Simulation summary

H2O(a) → OH(a) + H(a) on the Ru(10-15) facet; r2SCAN+rVV10//rev-vdW-DF2 (remark: the same calculation in rev-vdW-DF2 missed its lab check); forward activation barrier from the adsorbed reactant: 0.54 eV; TS energy vs. gas-phase reactant: -0.46 eV
SiH2N(C(CH3)(NCH(CH3)2))(CH(CH3)2)* → iPr-amd* + SiH2* on Cu(111), iPr-amd: N,N'-diisopropylacetamidinate; r2SCAN+rVV10//rev-vdW-DF2 (remark: the same calculation in rev-vdW-DF2 missed its lab check); forward activation barrier from the adsorbed reactant: 0.64 eV
CH4(a) → CH3(a) + H(a) on NiSi(111)-Ni/Si; optB88-vdW//rev-vdW-DF2 (remark: the same calculation in rev-vdW-DF2 missed its lab check); forward activation barrier from the adsorbed reactant: 1.33 eV; TS energy vs. gas-phase reactant: 1.13 eV
Mo(CO)_ads → Mo_ads + CO_ads on molybdenum (111); r2SCAN+rVV10//rev-vdW-DF2 (remark: the same calculation in rev-vdW-DF2 missed its lab check); forward activation barrier from the adsorbed reactant: 0.20 eV
scission of surface-bound CHCNH into surface-bound CNH and CH on Rh(111); optB88-vdW//rev-vdW-DF2 (remark: the same calculation in rev-vdW-DF2 missed its lab check); forward activation barrier from the adsorbed reactant: 0.81 eV
decomposition NiCl* ⟶ Ni* + Cl* over Al/Ni-terminated NiAl(110); optB88-vdW//rev-vdW-DF2 (remark: the same calculation in rev-vdW-DF2 missed its lab check); forward activation barrier from the adsorbed reactant: 0.44 eV
SiH2N(C(CH3)(NCH(CH3)2))(CH(CH3)2)* → SiHN(C(CH3)(NCH(CH3)2))(CH(CH3)2)* + H* on Si-terminated NiSi2(111); optB88-vdW//rev-vdW-DF2 (remark: the same calculation in rev-vdW-DF2 missed its lab check); forward activation barrier from the adsorbed reactant: 0.74 eV
CHCO(a) → CHC(a) + O(a) on the W(110) facet; RPBE//rev-vdW-DF2; forward activation barrier from the adsorbed reactant: 0.91 eV
CN* → C* + N* on Co/Si-terminated CoSi(100); optB88-vdW//rev-vdW-DF2 (remark: the same calculation in rev-vdW-DF2 missed its lab check); forward activation barrier from the adsorbed reactant: 2.36 eV
the reaction Ti(NH2)(HF)F3* → Ti(NH2)F3* + HF* on N/Ti-terminated TiN(100); rev-vdW-DF2 (remark: this method missed its lab check; freeing the products takes more than this barrier; a reactant or product has no intact minimum); forward activation barrier from the adsorbed reactant: 0.17 eV
surface reaction cyclo[C(CH2CH3)(O)CHCHCHCH](ads) → EtCp(ads) + O(ads) on Ir(111); rev-vdW-DF2 (remark: this method missed its lab check); forward activation barrier from the adsorbed reactant: 0.89 eV
(CH3)3CNH2* → (CH3)3CNH* + H* on the Si-terminated TaSi2(10-12) surface; optB88-vdW//rev-vdW-DF2 (remark: the same calculation in rev-vdW-DF2 missed its lab check); forward activation barrier from the adsorbed reactant: 0.97 eV; TS energy vs. gas-phase reactant: -0.23 eV
the reaction SiCl2I2* → SiCl2I* + I* on Si-terminated tetragonal MoSi2(112); r2SCAN+rVV10//rev-vdW-DF2 (remark: the same calculation in rev-vdW-DF2 missed its lab check; an adsorbate has partly split); forward activation barrier from the adsorbed reactant: 0.18 eV
SiCl3OCH3* → SiCl2OCH3* + Cl* on the Si-terminated NbSi2(10-12) surface; rev-vdW-DF2 (remark: this method missed its lab check; DFT didn't follow the whole path); forward activation barrier from the adsorbed reactant: 0.48 eV; TS energy vs. gas-phase reactant: -0.03 eV
the reaction (Cp)* → cyclo[CCHCHCHCH]* + H* on Ni-terminated δ-Ni2Si(100) (axes b < a < c); optB88-vdW//rev-vdW-DF2 (remark: the same calculation in rev-vdW-DF2 missed its lab check); forward activation barrier from the adsorbed reactant: 1.11 eV
the reaction AlH3(N(CH3)3)* → AlH3* + N(CH3)3* on Al-terminated θ-CuAl2(001); rev-vdW-DF2 (remark: this method missed its lab check); forward activation barrier from the adsorbed reactant: 0.82 eV; TS energy vs. gas-phase reactant: -0.93 eV
SiC* → C* + Si* on Al/Rh-terminated RhAl(110); rev-vdW-DF2 (remark: this method missed its lab check; the saddle has no imaginary mode on a rigid slab); forward activation barrier from the adsorbed reactant: 0.76 eV
Al–Me-amd bond scission in Al(Me-amd)(C2H5)2* to Al(C2H5)2* + Me-amd* on the Al/Sc-terminated Al3Sc(111) slab, Me-amd: N,N'-dimethylacetamidinate; optB88-vdW//rev-vdW-DF2 (remark: the same calculation in rev-vdW-DF2 missed its lab check); forward activation barrier from the adsorbed reactant: 0.24 eV; TS energy vs. gas-phase reactant: -1.29 eV
the reaction C2H5* → CH3CH* + H* on Si-terminated CoSi2(111); rev-vdW-DF2 (remark: this method missed its lab check); forward activation barrier from the adsorbed reactant: 0.66 eV
NH2(ads) → NH(ads) + H(ads) on C54-TiSi2(131) (Si/Ti termination, a < b < c); r2SCAN+rVV10//rev-vdW-DF2 (remark: the same calculation in rev-vdW-DF2 missed its lab check); forward activation barrier from the adsorbed reactant: 1.16 eV